DFT results

Compound & Symmetry & System & Theory & Remark & Result & measured \\
\hline
vacancy-compensated Yb-doped Pca2₁ ZrO$_{2}$, Yb on 6.25% of cation sites and vacancies on 1.56% of O sites & - & stress-free, one quasi-random Zr30Yb2O63 cell & DFT-HSE06 & not checked against measurements & unit-cell edge length a 5.275 Å; b lattice parameter 5.070 Å; unit-cell parameter c 5.108 Å & - \\
perovskite CaTiO3 & - & (110) film at -2% biaxial strain, space group Pnma, pseudocubic axes a ≤ b & DFT (LDA) & not checked against measurements & unit-cell edge length a 3.773 Å; b-axis lattice constant 3.773 Å; c-axis length 3.692 Å; V per formula unit 52.50 Å3; avg. ∠M–X–M (X = anion linking MX₆ octahedra) 152.1 °; max(abs(α − 90°), abs(β − 90°), abs(γ − 90°)) 2.4 ° & - \\
Zn/Zr co-doped zinc-blende AlN (12.5% Zn and 12.5% Zr, as fractions of cation sites) & - & stress-free, one quasi-random Al36Zn6Zr6N48 cell & DFT-PBEsol & not checked against measurements & unit-cell edge length a 4.473 Å & - \\
GePdY & Imm2, orthorhombic & axes a < c < b & DFT-r2SCAN & - & lattice parameter along the a axis 4.379 Å; b lattice parameter 21.072 Å; c-axis length 7.588 Å & - \\
polar orthorhombic (Pca21) ZrO2 with Zn on 3.12% of the cation sites and compensating vacancies on 1.56% of the O sites & - & (111) film at -2% biaxial strain, one quasi-random Zr31ZnO63 cell & r²SCAN+rVV10 & not checked against measurements & unit-cell edge length a 5.222 Å; b lattice parameter 5.028 Å; unit-cell parameter c 5.061 Å & - \\
Ba-doped SrTiO$_{3}$ perovskite (3 Ba replacing Sr per 4 f.u.) & - & lowest arrangement found, (111) film at -2% biaxial strain, space group Pm, pseudocubic axes a ≤ b ≤ c & r²SCAN+rVV10 & not checked against measurements; for one orientation of the dopants & unit-cell edge length a 3.937 Å; b-axis lattice constant 3.939 Å; c-axis length 3.939 Å; V per formula unit 61.05 Å3; avg. ∠M–X–M (X = anion linking MX₆ octahedra) 174.3 °; max(abs(α − 90°), abs(β − 90°), abs(γ − 90°)) 1.2 ° & - \\
cubic (zinc blende) Al$_{0.67}$Sc$_{0.33}$N with 8.33% cation substitution by Be and 8.33% anion substitution by O & - & stress-free, one quasi-random Al28Sc16Be4N44O4 cell & DFT (LDA) & not checked against measurements & unit-cell edge length a 4.470 Å & - \\
BaTiO$_{3}$ (perovskite) & - & (001) film at +1% biaxial strain, space group Amm2, pseudocubic axes a ≤ b & r²SCAN+rVV10 & not checked against measurements & unit-cell edge length a 4.046 Å; b-axis lattice constant 4.046 Å; c-axis length 3.949 Å; V per formula unit 64.63 Å3; avg. ∠M–X–M (X = anion linking MX₆ octahedra) 172.1 ° & - \\
polar orthorhombic HfO$_{2}$ containing Si on 6.25% of cation sites and uncompensated V_O on 1.56% of O sites & - & stress-free, one quasi-random Hf30Si2O63 cell & DFT-r2SCAN & not checked against measurements & unit-cell edge length a 5.272 Å; b lattice parameter 4.996 Å; unit-cell parameter c 5.016 Å & - \\
perovskite CaTiO3 with 2 Hf for Ti in 8 formula units & - & one quasi-random cell, stress-free, space group P21, pseudocubic axes a ≤ b ≤ c & DFT-PBEsol & not checked against measurements & unit-cell edge length a 3.845 Å; b-axis lattice constant 3.853 Å; c-axis length 3.860 Å; V per formula unit 57.17 Å3; avg. ∠M–X–M (X = anion linking MX₆ octahedra) 151.2 °; max(abs(α − 90°), abs(β − 90°), abs(γ − 90°)) 1.4 ° & - \\
wurtzite GaN alloyed with Ca and Ti at 8.33% and 8.33% of the cation sites, respectively & - & (0001) film at +2% biaxial strain, one quasi-random Ga40Ca4Ti4N48 cell & DFT-PBEsol & not checked against measurements & unit-cell edge length a 3.307 Å; unit-cell parameter c 5.136 Å & - \\
wurtzite AlN with In on 16.7% of the cation sites & - & (0001) film at -3% biaxial strain, one quasi-random Al40In8N48 cell & DFT-r2SCAN & not checked against measurements & unit-cell edge length a 3.081 Å; unit-cell parameter c 5.194 Å & - \\
Ca/Ti co-doped rocksalt GaN with 25% Ca and 25% Ti on the cation sites & - & stress-free, one quasi-random Ga24Ca12Ti12N48 cell & DFT-r2SCAN & not checked against measurements & unit-cell edge length a 4.472 Å & - \\
B-doped wurtzite Ga$_{0.75}$Sc$_{0.25}$N with B on 4.17% of cation sites & - & stress-free, one quasi-random Ga34Sc12B2N48 cell & r²SCAN+rVV10 & not checked against measurements & unit-cell edge length a 3.243 Å; unit-cell parameter c 5.144 Å & - \\
Mg/Hf co-doped zinc-blende AlN (16.7% Mg and 16.7% Hf, as fractions of cation sites) & - & stress-free, one quasi-random Al32Mg8Hf8N48 cell & DFT-r2SCAN & not checked against measurements & unit-cell edge length a 4.519 Å & - \\
germanium-alloyed rutile TiO$_{2}$ containing 1 Ge in place of Ti per 8 formula units & - & (110) film at -2% biaxial strain, space group C2/m, the ideal rutile cell's axes a ≤ b & DFT-PBEsol & not checked against measurements; for one orientation of the dopants & unit-cell edge length a 4.562 Å; b-axis lattice constant 4.562 Å; c-axis length 2.878 Å; V per formula unit 29.93 Å3; max(abs(α − 90°), abs(β − 90°), abs(γ − 90°)) 2.2 ° & - \\
Au$_{2}$Be & I4/mmm, tetragonal & - & RPBE & - & lattice parameter along the a axis 2.940 Å; c-axis length 10.417 Å & - \\
layered hexagonal phase of Al$_{0.67}$Sc$_{0.33}$N with silicon on 12.5% of the cation sites and a compensating cation-vacancy concentration of 4.17% of those sites, constrained to stay flat & - & stress-free, one quasi-random Al24Sc16Si6N48 cell & DFT-PBEsol & not checked against measurements & unit-cell edge length a 3.415 Å; unit-cell parameter c 4.262 Å & - \\
half-Heusler NiSbZn & - & - & RPBE & - & lattice parameter along the a axis 6.0163 Å & - \\
zinc blende GaN with Be on 18.8% of the cation sites and compensating vacancies on 6.25% of the N sites & - & stress-free, one quasi-random Ga39Be9N45 cell & r²SCAN+rVV10 & not checked against measurements & unit-cell edge length a 4.429 Å & - \\
random bcc W0.917Si0.083 alloy & - & - & DFT-r2SCAN & - & unit-cell edge length a 3.149 Å; Si-Si bond length (average) 2.904 Å; mean Si-W bond length 2.726 Å; W-W bond length (average) 2.727 Å & - \\
polar orthorhombic (Pca21) Hf0.5Zr0.5O2 with Ta on 6.25% of the cation sites and N on 3.12% of the anion sites & - & stress-free, one quasi-random Hf15Zr15Ta2O62N2 cell & DFT-r2SCAN & not checked against measurements & unit-cell edge length a 5.263 Å; b lattice parameter 5.041 Å; unit-cell parameter c 5.075 Å & - \\
L12 Al3Zr & Pm-3m & - & DFT-PBEsol & - & lattice parameter along the a axis 4.0716 Å & a = 4.05 Å (L1_2, precipitate in Al-Li alloys) \\
layered hexagonal AlN co-doped with 25 cat% Zn and 8.33 cat% W, held flat & - & stress-free, one quasi-random Al32Zn12W4N48 cell & DFT-PBEsol & not checked against measurements; an electronic state is unsure & unit-cell edge length a 3.352 Å; unit-cell parameter c 4.302 Å & - \\